DFT results

rev-vdW-DF2 gives the reaction Al(Me-amd)I* → AlI* + Me-amd* on Al-terminated θ-CuAl2(001) (Me-amd: N,N'-dimethylacetamidinate) (remark: this method puts whole depositions too far uphill) an energy change of the surface reaction, each species adsorbed on its own of 0.25 eV. r2SCAN+rVV10//rev-vdW-DF2 predicts that the reaction cyclo[CH2CH2CH2CHCHCH]* → chd* + H* on N/Ti-terminated TiN(100) (chd: 1,3-cyclohexadiene) (remark: not checked against measurements) has an energy change of the surface reaction, each species adsorbed on its own of 1.14 eV. ωB97M-V//r2SCAN+rVV10 gives the reaction Mo(CO)6 → Mo(CO)5* + CO on a-SiO₂ (4.1 OH/nm²) (surface cell area 1.45 nm²) (remark: not checked against measurements; one patch of a glass that a learned potential made; the slab has a lower form) a reaction energy before product desorption, relative to the separated reactants of -0.06 eV, a ΔEr for non-interacting reactants going to non-interacting products of 0.05 eV and a desorption energy of the gaseous by-product of 0.11 eV. optB88-vdW//rev-vdW-DF2 gives the reaction SiIOC(CH3)(CHC(CH3)(O))* → acac* + SiI* on Co/Si-terminated CoSi(100) (acac: acetylacetonate) (remark: not checked against measurements; close to its periodic image, so may depend on the cell's size) an energy change of the surface reaction, each species adsorbed on its own of 0.26 eV. rev-vdW-DF2 gives N₂H₄* + O* → NH₂NH* + OH* on Ru(101̄5) (remark: not checked against measurements) an energy change of the surface reaction, each species adsorbed on its own of -0.16 eV. optB88-vdW//rev-vdW-DF2 predicts that the reaction SiH3OC(CH3)(CHC(CH3)(O))* → SiH2OC(CH3)(CHC(CH3)(O))* + H* on Ir(211) (remark: not checked against measurements; a lower, chelated state may have been missed; a pose with a barely broken bond is lower) has an energy change of the surface reaction, each species adsorbed on its own of -1.59 eV. r2SCAN+rVV10//rev-vdW-DF2 gives CH₃C(C)CH₂* + O* → CH₃C(C)CH* + OH* on Mo(110) (remark: not checked against measurements) an energy change of the surface reaction, each species adsorbed on its own of 0.54 eV. HSE06-D3(BJ)//r2SCAN+rVV10 gives the reaction O-[C4H12NSi]* + MoF6 → O-MoF5* + [C4H12NSi]F at a full inhibitor layer of bis(dimethylamino)dimethylsilane (bound by SiMe2(NMe2)2 + H* → SiC4H12N* + C2H7N; 1.8 per nm²) on amorphous Al2O3 with 7.2 OH per nm² (1.11 nm² cell) (remark: not checked against measurements; one patch of a glass that a learned potential made; the slab has a lower form) a ΔEr for non-interacting reactants going to non-interacting products of -0.71 eV. optB88-vdW//rev-vdW-DF2 predicts that the reaction CH3C(CH2)CH3* → CH3C(CH2)CH2* + H* on Al-terminated RuAl(100) (remark: not checked against measurements) has an energy change of the surface reaction, each species adsorbed on its own of -0.26 eV. rev-vdW-DF2 predicts that *Mo(NH₃)(CO)₂ → *Mo(NH₃)(CO) + *CO on β-Mo₂N(001) (Mo/N-terminated) (remark: this method puts whole depositions too far uphill; the surface itself rearranges) has an energy change of the surface reaction, each species adsorbed on its own of 0.82 eV. RPBE//rev-vdW-DF2 predicts that CH₃C(C)OH(ads) → CH₃C(C)O(ads) + H(ads) on the Rh(111) surface (remark: not checked against measurements) has an energy change of the surface reaction, each species adsorbed on its own of 0.22 eV. r2SCAN+rVV10 gives the reaction Hf(NMe2)4 → Hf(NMe2)3* + NMe2* (Hf(NMe2)4 = tetrakis(dimethylamido)hafnium) at a full inhibitor layer of aniline (bound by aniline + OH* → C6H6N* + H2O; 2.7 per nm²) on a-MoO₃ surface (4.1 OH nm⁻²) representing the native oxide of molybdenum (surface cell area 1.46 nm²) (remark: not checked against measurements; one patch of a glass that a learned potential made) a reaction energy before product desorption, relative to the separated reactants of -1.70 eV.